formula  symmetry  case  method  remark  surface energy [J/m2]
domeykite (tricopper arsenide)  -  (100) facet  GGA-PBEsol  -  1.0
CoRu2B2  P4/mbm  (201) surface  r²SCAN  -  2.2
Cu2PbS4Si (10-10)  P3_221  -  r²SCAN  -  0.4
karrooite (MgTi2O5)  Cmcm  (011) surface  r²SCAN  -  1.1
CuTa2Te4 (10-2)  Pm  -  r²SCAN  -  0.3
α'-strontium orthosilicate (013)  Pnma  -  r²SCAN  -  1.0
LaMoGe3  P63/mmc  (10-10) surface  r²SCAN  -  1.1
Ag16B15Se32Tl (102)  I-4  -  r²SCAN  may be polar  0.2
Ca3NTl (111)  Pm-3m  -  r2SCAN+rVV10  -  1.1
Be8Cd8Ge16P31Sb (1-10)  P1  -  r²SCAN  -  0.8
AgAl2CuSe2Te2 (110)  C2  -  r2SCAN+rVV10  -  0.4
BeMg4S16Zn11 (101)  I-42m  -  r²SCAN  -  0.6
NiRuSc (100)  Imma  spin-paired calculation  r²SCAN  -  2.3
AgAlSnTe4 (103)  I-4  -  r2SCAN+rVV10  -  0.5
S3Sb8Se9 (01-2)  P-1  -  r2SCAN+rVV10  -  0.3
thorium digermanide (111)  Cmmm  -  r2SCAN+rVV10  -  1.3